Cu in Fm-3m, No. 225, manganese impurity atom on the (111) facet, surface: unreconstructed (557), step type: A, terrace width: 12.4 Å, step length per Mn: 7.6 Å, site: step-attached adatom / r2SCAN+rVV10 on rescaled PBEsol geometries / magnetic moment of Mn 4.3 μB
Ti2N in P42/mnm, No. 136, Mn diffusion via vacancies, substituting for Ti, as a complex with a vacant Ti site / PBEsol on r2SCAN geometries / magnetic moment of Mn (at the transition state) 1.46 μB
WC in P-6m2, No. 187, Mn hopping between interstitial positions / RPBE on r2SCAN geometries / magnetic moment of Mn (at the transition state) 0.38 μB
BN in F-43m, Mn on B's site at the intrinsic stacking fault on (111), charge -1 / r2SCAN / magnetic moment of Mn (on the site nearest the fault plane) 3.96 μB / magnetic moment of Mn (far from the fault) 3.89 μB
Al3Sc in Pm-3m, No. 221, Mn substituting for Al at the (111) superlattice intrinsic stacking fault (SISF), R = 1/3[-1-12] / r2SCAN / magnetic moment of Mn (on the site nearest the fault plane) 3.58 μB / magnetic moment of Mn (far from the fault) 3.67 μB
TiAlN2 in I41/amd, No. 141, point defect Mn_Al, alloy with an ordered atomic arrangement / RPBE on r2SCAN geometries / magnetic moment of Mn 3.39 μB
TaSi2 in P6222, No. 180, point defect Mn_Ta / RPBE on r2SCAN geometries / magnetic moment of Mn 1.68 μB
Ag in Fm-3m, No. 225, substitutional Mn solute on the Ag site at a coherent (111) twin boundary / r2SCAN / magnetic moment of Mn (on the site nearest the fault plane) 4.38 μB / magnetic moment of Mn (far from the fault) 4.37 μB
Al in Fm-3m, No. 225, interstitial O paired with Mn substituting for Al, supercell of 108 sites, d_pair = 2.06 Å, no host neighbors in common, CN(O–Al) = 3 / r2SCAN / magnetic moment of Mn 3.46 μB / magnetic moment of O 0.01 μB
TiC in Fm-3m, No. 225, Mn diffusion via vacancies, substituting for C, as a complex with a vacant C site / PBEsol on r2SCAN geometries / magnetic moment of Mn (in the lowest state) 1.22 μB
InAs in F-43m, No. 216, Mn substituting for In at the (110) antiphase boundary, laterally displaced from the ideal structure, net charge -1 e (e > 0) / r2SCAN / magnetic moment of Mn (on the site nearest the fault plane) 4.40 μB / magnetic moment of Mn (far from the fault) 4.42 μB
Pt in Fm-3m, No. 225, substitutional Mn solute on the Pt site at a coherent (111) twin boundary / r2SCAN / magnetic moment of Mn (on the site nearest the fault plane) 4.02 μB / magnetic moment of Mn (far from the fault) 4.01 μB
Mo2N in I41/amd, No. 141, Mn hopping between interstitial positions / optB86b-vdW on r2SCAN geometries / magnetic moment of Mn (at the transition state) 0.0 μB
NiAl in Pm-3m, No. 221, Mn diffusion via vacancies, substituting for Ni, as a complex with a vacant Ni site / RPBE on r2SCAN geometries / magnetic moment of Mn (in the lowest state) 2.53 μB
TiAl3 in I4/mmm, No. 139, point defect Mn_Ti / PBEsol on r2SCAN geometries / magnetic moment of Mn 1.97 μB
ZnTe in F-43m, Mn on Zn's site at the intrinsic stacking fault on (111), charge 0 / r2SCAN / magnetic moment of Mn (on the site nearest the fault plane) 4.52 μB / magnetic moment of Mn (far from the fault) 4.51 μB